* 3C-CSi, C on the Si site adjacent to C-site N (CSi–NC), most stable geometry for each charge state: hybrid DFT (HSE06) (remark: not checked against measurements) (+1/0) charge transition level above the VBM at -1.5% hydrostatic volume change 1.777 eV, (+1/0) charge transition level above the VBM at +1.5% hydrostatic volume change 1.729 eV, defect level (+1/0) above E$_{v}$ with -2% biaxial strain in the (001) plane, in the energetically preferred orientation 1.709 eV, defect level (+1/0) above E$_{v}$ with +2% biaxial strain in the (001) plane, in the energetically preferred orientation 1.561 eV, (+1/0) charge transition level above the VBM at -1% strain under uniaxial stress along [110], most favorable defect orientation 1.681 eV, (+1/0) charge transition level above the VBM at +1% strain under uniaxial stress along [110], most favorable defect orientation 1.689 eV
* monoclinic HfO$_{2}$, Hf-site Y adjacent to a H interstitial defect (Y$_{\mathrm{Hf}}$–H$_{\mathrm{i}}$), most stable geometry for each charge state: hybrid DFT (HSE06) (remark: the pair may not be bound; not checked against measurements) (0/-2) charge transition level above the VBM at -1.5% hydrostatic volume change 4.340 eV, (0/-2) charge transition level above the VBM at +1.5% hydrostatic volume change 4.281 eV, (0/-2) charge transition level above the VBM at -2% biaxial strain in the (001) plane 4.362 eV, (0/-2) charge transition level above the VBM at +2% biaxial strain in the (001) plane 4.257 eV, ε(0/-2) − E$_{VBM}$ under [100] uniaxial stress at -1% strain 4.341 eV, ε(0/-2) − E$_{VBM}$ under [100] uniaxial stress at +1% strain 4.257 eV